First-principles data

r2SCAN gives an In atom (bonded to 6 O; 2.82 Å from the defect) at interstitial H (charge -1; as a hydroxyl; nearest metals In at 2.7 Å, In at 2.8 Å, In at 2.8 Å, Ga at 2.8 Å and Ga at 2.9 Å) in underdense amorphous InGaZnO₄ of density 4.75 g/cm³ (remark: such values missed their lab check, which had only other elements; a learned potential made the glass; it may ionize in a larger cell; metals trap two of the electrons, and in HSE06 such forms are almost never as stable as charge +1; includes a lasting rearrangement of the glass) a C_Q(¹¹⁵In) of 192 MHz and an EFG tensor asymmetry of 0.68.